First-principles data

clean TiN(100) surface, C atom (bonded to 3 C and Ru; one of 2 alike) of intact adsorbed tricarbonyl(2,3-dimethylbutadiene)ruthenium, coverage 0.86 × 10¹⁴ cm⁻²; RPBE ΔSCF on r2SCAN+rVV10 geometries (remark: not checked against measurements; a charge-transfer final state, so the main line may lie higher); core-level C 1s binding-energy shift (relative to C bonded to 3 C and Ru in gaseous Ru(dmbd)(CO)3, after adding the adsorbate-free surface's work function): -2.89 eV
adsorbed atomic H on clean monoclinic WO3(001), coverage of 0.92 × 10¹⁴ cm⁻²; r2SCAN+rVV10 (remark: the gap nearly closes, so it's sensitive to the cell and method); adsorbate charge state from Bader charge analysis (net charge, electron gain negative): 0.63 e; adsorption-induced vacuum level shift: -0.02 eV; absolute Hirshfeld spin moment of the adsorbate: 0.00 μB
thermal ALD of Ni2Si on Ni-terminated δ-Ni2Si(100) (axes b < a < c) from NiCp(NO), then Si2Cl6, then H2, doses: 10 Pa for 2 s then 100 Pa for 10 s then 100 Pa for 10 s, with 5 s purges; a mean-field microkinetic model on optB88-vdW//rev-vdW-DF2 (worse than guessing on published processes) (remark: this model missed its lab check; the precursor already loosens a ligand as it lands; the model has no sink for the precursor's carbon, so any that stays limits growth; a dose's limit may be the assumed depth at some temperatures); ALD window start temperature (temperature scan 50 to 400 °C): 175 °C
fluorinated α-Al2O3(0001), with 15.3 F per nm², reaction Al(NMe2)* + 2 F* → Al vacancy + AlF2(NMe2)(g) at a top Al atom (originally bonded to 3 O and 3 F), 1.37 nm² cell; r2SCAN+rVV10 (remark: not checked against measurements); desorption energy of the volatile etch product: 3.75 eV
polar orthorhombic (Pca2_1) Hf0.5Zr0.5O2, Al on 12.5% of cation sites, Si on 6.25% of cation sites, compensating O vacancies on 3.12% of O sites, unstressed, one Hf13Zr13Al4Si2O62 special quasi-random structure, single-domain, long axis labelled 1, positive 3 along the polarization relative to the fluorite parent phase; LDA (remark: not checked against measurements); elastic constant C44: 55 GPa; elastic constant C55: 39 GPa; elastic constant C66: 94 GPa
clean Ru(0001) surface, tetrakis(dimethylamido)hafnium adsorbed on a full inhibitor layer of butanoic acid (bound by nPrCOOH → C4H7O2* + ½ H2; 6.3 per nm²), 10 Pa gas pressure, 1.57 nm² cell; transition-state theory on rev-vdW-DF2//r2SCAN+rVV10 (remark: not checked against measurements; with estimated vibrations); log10 of the equilibrium fractional coverage by the intact molecule at 250 °C, ignoring reactions: -11.5
Al-terminated Al3Ta(110) slab with Ag substituted at one Al site 1.1 Å below the surface; BEEF-vdW on rescaled rev-vdW-DF2 geometries (remark: the same calculation in rev-vdW-DF2 missed its lab check on pure metals); Ag_Al defect formation energy with chemical potentials from solid Ag and solid Al: 1.18 eV; segregation energy ΔE_seg referenced to a like site 4.0 Å beneath the surface (negative values favour this site): -0.30 eV
amorphous SiO2 with 4.1 OH per nm², reaction OH* + OctSH → C8H17S* + H2O (OctSH = 1-octanethiol), 2.90 nm² cell; r2SCAN+rVV10 (remark: this method missed its lab check on barriers; one patch of a glass that a learned potential made; the slab has a lower form); surface reaction barrier starting from the adsorbed state: 1.75 eV; ΔE_TS (vs. separated reactants): 0.71 eV
a-HfO2 with a surface OH coverage of 6.7 per nm², reaction O-H* + Hf(MeCp)2Me(OMe) → O-Hf(MeCp)2Me* + MeOH (Hf(MeCp)2Me(OMe) = methoxo(methyl)bis(methylcyclopentadienyl)hafnium) at a full inhibitor layer of acetylacetone (enol) (bound by Hacac + OH* → C5H7O2* + H2O; 3.3 per nm²), 1.19 nm² periodic slab model; HSE06-D3(BJ)//r2SCAN+rVV10 (remark: not checked against measurements; a higher saddle may lie on the way; a lower path may exist; a spectator ligand has slipped on or left its metal; a surface atom is drawn up, over an unknown barrier; an unconfirmed saddle; one patch of a glass that a learned potential made); ΔE_TS (vs. separated reactants): 2.49 eV; surface reaction barrier starting from the adsorbed state: 3.30 eV; transition-state energy difference between the inhibited and uninhibited surfaces (inhibited − uninhibited, each at its best site): 3.34 eV
amorphous 10:1:1 indium-gallium-zinc oxide, In atom (bonded to 5 O at 2.09 to 2.22 Å), defect-free, melt-quenched sample 1; r2SCAN (remark: such values missed their lab check, which had only other elements; a learned potential made the glass; the sign means little, as η is near 1); ¹¹⁵In NQCC (C_Q): 253 MHz; asymmetry parameter η of the electric field gradient tensor: 0.93
ZB InP, Ta-for-In substitution, charge state 0, 2 unpaired spins; HSE06 (partly with r2SCAN force constants) + T-matrix and Boltzmann transport (remark: the same calculation in r2SCAN missed its lab check; leaves out scattering by the defect's spin or reorientation; from a small supercell, whose images affect the defect strongly); defect concentration for a 10% reduction in lattice thermal conductivity at room temperature: 1.4e+19 cm^-3; defect concentration for a 50% reduction in lattice thermal conductivity at room temperature: 2e+20 cm^-3
O at an interstitial site in amorphous InGaZnO4 formed by cooling at 270 K/ps, at a site where it rests at charge 0 as a peroxide ion, with O bonded to Ga at 2.10 Å, In at 2.19 Å, Ga at 2.28 Å, and O bonded to In at 2.22 Å, In at 2.24 Å; HSE06 (relaxed in HSE06) (remark: a learned potential made the glass; not checked against measurements, and a related check on crystals missed; one site in one model; includes a lasting rearrangement of the glass); transition level ε(0/1-) measured down from the CBM: 1.00 eV; transition level ε(1-/2-) measured down from the CBM: 1.36 eV; transition level ε(0/2-) measured from the VBM: 1.48 eV; transition level ε(0/1-) measured from the VBM: 1.66 eV; transition level ε(1-/2-) measured from the VBM: 1.30 eV
gas-phase dissociative ionization e⁻ + TaCl4(NHMe) → TaCl3(NHMe) + Cl⁺ + 2 e⁻; r2SCAN-D4//ωB97X-D3(BJ) (remark: not checked against measurements); 0 K thermochemical threshold energy: 17.01 eV
bixbyite In2O3 (Ia-3), vacancy of O, charge +2, atom: O with 4 In at 2.13 to 2.33 Å, 2.6 Å from the defect; HSE06 ΔSCF on r2SCAN geometries (remark: such values missed their lab check); O 1s core-electron binding energy shift (ΔCEBE) relative to the pristine lattice: 1.18 eV
the aqueous cleavage of the Ge-Si bond of Ge(SiH3)2F-SiH3 (a cluster model of SiGe) by OH⁻, 3 further explicit waters, etchant at 1 mol/L, associative path; PBE0-D3(BJ)/SMD//B3LYP-D4 (remark: this method missed its lab check); Gibbs free energy of the reactant complex relative to the separated reactants at 25 °C: 21.3 kJ mol⁻¹; free energy of activation from the separated reactants to the first transition state at 25 °C (Ge–O bond formation with 2 hydrogen transfers): 32.3 kJ mol⁻¹; free-energy difference at 25 °C (first intermediate, an adduct, minus separated reactants): -7.5 kJ mol⁻¹; ΔG‡(TS2) with respect to the separated reactants for Ge–Si bond scission at 25 °C: 110.1 kJ mol⁻¹; G(INT2) − G(separated reactants) at 25 °C (bond broken, new group on the center): 83.0 kJ mol⁻¹; Gibbs free energy change at 25 °C from the isolated reactants to the third transition state (transfer of hydrogen): 87.6 kJ mol⁻¹
ordered Ga0.125Al0.875N (Cm), Zn-for-Al substitution, ordered alloy, Wyckoff position 2a, coordinated by 4 N at an average distance of 1.90 Å, chemical potentials referenced to the elemental phases; HSE06 (remark: not checked against measurements); formation energy with the Fermi level at midgap: 3.26 eV; thermodynamically stable charge state at E_F = E_VBM + E_g/2: -1 e; defect formation energy of the 0 charge state for E_F at the valence band edge: 5.05 eV; defect formation energy of the -1 charge state for E_F at the valence band edge: 5.87 eV